Simulation summary

r2SCAN meta-GGA predicts that SrZnGa2Al (I-4m2) has a mean imaginary dielectric constant ε₂ due to interband transitions at wavelengths of 800 to 2500 nm of 19.
r2SCAN shifted to the HSE06 gap predicts that Eu(HF2)2 (Fddd) has a long-wavelength refractive index of 1.45, an electronic contribution to the dielectric constant of 2.10, a n(589 nm) of 1.46, a Δn(λ → ∞) of 0.038, a refractive-index anisotropy at 589 nm of 0.037 and an Abbe number of 48.
r2SCAN meta-GGA predicts that Eu3NpO7 (P-1) has a number of 5d electrons per europium atom in filled states of 1.0, a mean energy of the filled europium 5d states measured from the Fermi level of -4.02 eV, a number of 4f electrons per europium atom in filled states of 6.4, a mean energy of the filled europium 4f states measured from the Fermi level of -0.94 eV, a number of 6d electrons per neptunium atom in filled states of 1.6 and a mean energy of the filled neptunium 6d states measured from the Fermi level of -5.38 eV.
r2SCAN meta-GGA predicts that PdSn5As4 (I4/mmm) has an interband part of Im ε(ω) at a photon energy of 0.5 eV of 83, an interband part of Im ε(ω) at a photon energy of 0.75 eV of 66, an interband part of Im ε(ω) at a photon energy of 1 eV of 65, an interband part of Im ε(ω) at a photon energy of 1.25 eV of 56, an interband part of Im ε(ω) at a photon energy of 1.5 eV of 40 and an interband part of Im ε(ω) at a photon energy of 2 eV of 31.
r2SCAN+U gives Mg14NiMnO16 (Pmmm) an a-axis hole mass m_h,a of 1.1 m_0, a m_h* (∥ b) of 5.3 m_0 and an effective mass of holes in the c direction of 42 m_0.
r2SCAN meta-GGA predicts that Ag3Zn2In (Pmmn) has a d_NN(Ag–Zn) of 2.76 angstrom and a d_NN(Ag–In) of 2.87 angstrom.
r2SCAN meta-GGA predicts that YMg5Pd6 (P2/m) has a maximum ρλ over the transport axes of 15.9 ×10⁻¹⁶ Ω m².
r2SCAN shifted to the HSE06 gap gives ZnMnS2 (R3m) a long-wavelength refractive index of 2.31, an electronic contribution to the dielectric constant of 5.32, a n(589 nm) of 2.42, a Δn(λ → ∞) of 0.049, a refractive-index anisotropy at 589 nm of 0.068 and an Abbe number of 15.